[ωB97M-V/SMD//B3LYP-D4] the second intermediate in the aqueous cleavage of the Ge-Ge bond of Ge(OH)3-GeH3 (a cluster model of germanium) by HF, 3 further explicit waters, etchant at 1 mol/L, associative path; at this point: with the bond broken and a new group on the center: charge of the central Ge in Knizia's intrinsic atomic orbital scheme = 1.86 e, q_IAO(leaving Ge) = -0.32 e, WBI of the newly formed Ge–F bond = 0.64
[ωB97M-V/SMD//B3LYP-D4] INT2 structure on the aqueous-phase pathway for Ge–Si scission of GeH(OH)₂-SiH₃ (a molecular model of SiGe) by the OH⁻ anion, 3 further explicit waters, etchant at 1 mol/L, associative path; at this point: with the bond broken and a new group on the center: charge of the central Ge in Knizia's intrinsic atomic orbital scheme = 1.47 e, q_IAO(leaving Si) = -0.28 e
[ωB97M-V/SMD//B3LYP-D4] the third transition state in the aqueous cleavage of the Ge-Ge bond of Ge(GeH3)(OH)2-GeH3 (a cluster model of germanium) by OH⁻ with N(CH3)4⁺, 3 further explicit waters, etchant at 1 mol/L, its parts already together, associative path; at this point: H transfer: charge of the central Ge in Knizia's intrinsic atomic orbital scheme = 1.31 e, q_IAO(leaving Ge) = -0.07 e
[ωB97M-V/SMD//B3LYP-D4] intermediate in the aqueous cleavage of the Ge-H bond of GeH(GeH3)2-H (a cluster model of germanium) by OH⁻ with N(CH3)4⁺, 3 further explicit waters, etchant at 1 mol/L, its parts already together, direct path with no adduct; at this point: with the bond broken and a new group on the center: charge of the central Ge in Knizia's intrinsic atomic orbital scheme = 0.56 e, q_IAO(leaving H) = -0.59 e, WBI of the newly formed Ge–O bond = 0.75
[ωB97M-V/SMD//B3LYP-D4] the third intermediate in the aqueous oxidation of the Ge-Si bond of Ge(OSiH3)3-SiH3 (a cluster model of SiGe under its native oxide) by HO2⁻, 3 further explicit waters, etchant at 1 mol/L, multistep oxidation; at this point: with the bond broken and nothing in its place: charge of the central Ge in Knizia's intrinsic atomic orbital scheme = 0.84 e, q_IAO(leaving Si) = 1.00 e
[ωB97M-V/SMD//B3LYP-D4] second transition state in the aqueous cleavage of the Ge-Ge bond of Ge(GeH3)3-GeH3 (a cluster model of germanium) by F⁻, 3 further explicit waters, etchant at 1 mol/L, direct path with no adduct; at this point: Ge-O forms and H transfer: charge of the central Ge in Knizia's intrinsic atomic orbital scheme = 0.46 e, q_IAO(leaving Ge) = -0.11 e, Wiberg bond index of the forming Ge–O bond = 0.35
[ωB97M-V/SMD//B3LYP-D4] third transition state in the aqueous cleavage of the Ge-Ge bond of Ge(SiH3)2(OH)-GeH3 (a cluster model of SiGe) by HF2⁻, 3 further explicit waters, etchant at 1 mol/L, direct path with no adduct; at this point: H transfer: charge of the central Ge in Knizia's intrinsic atomic orbital scheme = 0.92 e, q_IAO(leaving Ge) = -0.18 e
[ωB97M-V/SMD//B3LYP-D4] the second transition state in the aqueous cleavage of the Ge-Si bond of GeH2(OH)-SiH3 (a cluster model of SiGe) by water, 3 further explicit waters, in pure water, direct path with no adduct; at this point: 2 H transfers: charge of the central Ge in Knizia's intrinsic atomic orbital scheme = 1.18 e, q_IAO(leaving Si) = -0.16 e
[ωB97M-V/SMD//B3LYP-D4] the second intermediate in the aqueous cleavage of the Ge-Si bond of Ge(SiH3)(OH)2-SiH3 (a cluster model of SiGe) by OH⁻, 3 further explicit waters, etchant at 1 mol/L, associative path; at this point: with the bond broken and a new group on the center: charge of the central Ge in Knizia's intrinsic atomic orbital scheme = 1.31 e, q_IAO(leaving Si) = -0.28 e
[ωB97M-V/SMD//B3LYP-D4] second intermediate in the aqueous oxidation of the Ge-Si bond of Ge(SiH3)2(OH)-SiH3 (a cluster model of SiGe) by HO2⁻, 3 further explicit waters, etchant at 1 mol/L, multistep oxidation; at this point: with the bond broken and nothing in its place: charge of the central Ge in Knizia's intrinsic atomic orbital scheme = -0.08 e, q_IAO(leaving Si) = 1.01 e
[ωB97M-V/SMD//B3LYP-D4] third transition state in the aqueous cleavage of the Ge-Ge bond of Ge(GeH3)(OH)2-GeH3 (a cluster model of germanium) by H2F3⁻, 3 further explicit waters, etchant at 1 mol/L, associative path; at this point: 2 H transfers: charge of the central Ge in Knizia's intrinsic atomic orbital scheme = 1.38 e, q_IAO(leaving Ge) = -0.15 e
[ωB97M-V/SMD//B3LYP-D4] the first intermediate in the aqueous oxidation of the Ge-Ge bond of GeF3-GeH3 (a cluster model of germanium) by H2O2, 3 further explicit waters, etchant at 1 mol/L, multistep oxidation; at this point: with the bond broken and nothing in its place: charge of the central Ge in Knizia's intrinsic atomic orbital scheme = 1.02 e, q_IAO(leaving Ge) = 0.83 e
[ωB97M-V/SMD//B3LYP-D4] second transition state in the aqueous cleavage of the Ge-Ge bond of Ge(GeH3)3-GeH3 (a cluster model of germanium) by HF2⁻, 3 further explicit waters, etchant at 1 mol/L, direct path with no adduct; at this point: 2 H transfers: charge of the central Ge in Knizia's intrinsic atomic orbital scheme = 0.46 e, q_IAO(leaving Ge) = -0.12 e
[ωB97M-V/SMD//B3LYP-D4] third transition state in the aqueous cleavage of the Ge-Ge bond of Ge(OH)3-GeH3 (a cluster model of germanium) by HF, 3 further explicit waters, etchant at 1 mol/L, associative path; at this point: H transfer: charge of the central Ge in Knizia's intrinsic atomic orbital scheme = 1.86 e, q_IAO(leaving Ge) = -0.17 e
[ωB97M-V/SMD//B3LYP-D4] second transition state in the aqueous oxidation of the Ge-Si bond of GeF3-SiH3 (a cluster model of SiGe) by H2O2, 3 further explicit waters, etchant at 1 mol/L, multistep oxidation; at this point: Ge-O forms, O-O breaks and H transfer: charge of the central Ge in Knizia's intrinsic atomic orbital scheme = 1.12 e, q_IAO(leaving Si) = 1.02 e, Wiberg bond index of the forming Ge–O bond = 0.35
[ωB97M-V/SMD//B3LYP-D4] intermediate in the aqueous cleavage of the Ge-H bond of GeH2(SiH3)-H (a cluster model of SiGe) by OH⁻, 3 further explicit waters, etchant at 1 mol/L, direct path with no adduct; at this point: with the bond broken and a new group on the center: charge of the central Ge in Knizia's intrinsic atomic orbital scheme = 0.64 e, q_IAO(leaving H) = -0.55 e, WBI of the newly formed Ge–O bond = 0.74